MnFeCo$_{3}$Ni$_{3}$ (#99), +2% strain along the [110] axis, no transverse cell relaxation | MEAM (force field) | energy relative to the unstrained cell: 4.094 meV/atom | uniaxial stress, positive in tension: 5.675 GPa
NbTiV$_{2}$Si$_{4}$ (#47), +2% biaxial strain in (010), no Poisson relaxation | PET-OMat-S (machine-learned potential) | energy relative to the unstrained cell: 14.21 meV/atom | mean in-plane stress, positive in tension: 7.633 GPa
rhombohedral BaTiO$_{3}$, under biaxial strain of -0.8% in the (0001) plane | optB86b-vdW+U (remark: doubtful) | energy relative to the unstrained cell: 2.307 meV/atom | mean in-plane stress, positive in tension: -3.219 GPa
Sr2BiTaO6 (R-3), +3% biaxial strain in the (0001) plane | DFT-PBEsol | energy relative to the unstrained cell: 21.76 meV/atom | mean in-plane stress, positive in tension: 7.867 GPa